compound; system; method; remark; Voronoi spin population of the atom [electrons]; s contribution to the site's PAW-sphere spin magnetisation [electrons]; atomic p spin population ρ_p (PAW sphere) [electrons]
Si-I; substitutional B adjacent to substitutional Se, charge 0, spin 1/2, about Cs symmetry, nucleus: Si with 4 Si at 2.36 Å, 5.85 Å from the atom with the most spin, mean of 4 alike; HSE06; probably depends on the cell's size; 0.006; 0.002; 0.001